crystal	space group	method	calculated density [g/cm³]	avg. NN distance r<sub>NN</sub> [Å]	a-axis lattice constant [Å]	length of lattice vector c [Å]	⟨d⟩ from the Sc site to its 4 NNs [Å]
Ga<sub>2</sub>InN<sub>4</sub>Sc	P-42m	GGA-PBE	5.484	2.030	4.716	4.835	2.092